Simulation summary

At the GW (G₀W₀@r2SCAN) level, GeC2N4 (Pn-3m) shows a theoretical band gap of 6.93 eV. According to PBEsol, the (1 1 0) surface plane of CmO$_{2}$ (Fm$\bar{3}$m, no. 225) (d$_{slab}$ = 9.5 Å) (remark: doubtful) has a theoretical band gap of 0.00 eV. At the r2SCAN level, Ta2NbWRu2 (Cmmm) shows a lattice constant a of 4.467 Å, a lattice constant b of 13.56 Å, a lattice constant c of 3.185 Å, a density of 14.48 g/cm³, a mean distance to the nearest neighbour of 2.741 Å and a shortest distance between two atoms of 2.741 Å. At the r2SCAN0 level, Sb substituting for S (site 5 of 6) in anorpiment (As2S3) (P-1) (1 in 24) shows a theoretical widest gap near the Fermi level of 2.395 eV, a theoretical gap between filled and empty levels of 2.395 eV, a net spin moment of the cell of 1 μB and a largest spin moment on one atom of 0.404 μB. In the lab, undoped As2S3 (phase not stated) shows a band gap of 2.6 eV. According to MACE-MPA-0 (machine-learned potential), the (010) surface of Ca2MnBiO6 (C2/m) (11.1 Å film) (remark: not the ground state) has a surface energy of 1.02 J/m². According to mBEEF, the (11$\bar{2}$0) surface plane of ordered Sn$_{0.8}$Ge$_{0.2}$Te (R$\bar{3}$m, no. 166) (d$_{slab}$ = 4.4 Å) (remark: doubtful: it includes the strain energy of another functional's geometry) has a surface energy of 0.15 J/m². According to mTASK, the (100) surface of KH2MnPO5 (Pmn21) (11.3 Å film) (remark: not the ground state) has an ionization potential of 4.43 eV. At the r2SCAN+rVV10 level, a neutral Li interstitial in Na2Te3Mo3O16 (C2) (24-atom cell) (remark: doubtful: the result may have an error that comes from the set-up or the analysis) shows a largest spin moment on one atom of 0.392 μB.